With r2SCAN, we obtain for the La-Al compound LaAl in Cmcm a ΔE<sub>f</sub> of -0.46 eV/atom. Calculations on Cu<sub>8</sub>Mg<sub>4</sub>Ge<sub>4</sub>Te<sub>15</sub>Cl in Cm with HSEsol yield a ΔE<sub>f</sub> of -0.39 eV/atom. Calculations on ordered Mg<sub>0.5</sub>Hg<sub>0.5</sub>SiP<sub>2</sub> in I-4 with r²SCAN+rVV10 yield a ΔE<sub>f</sub> of -0.32 eV/atom. Calculations on the Zr-Ti-Al compound ZrTiAl in P6<sub>3</sub>/mmc with r2SCAN yield a ΔE<sub>f</sub> of -0.37 eV/atom.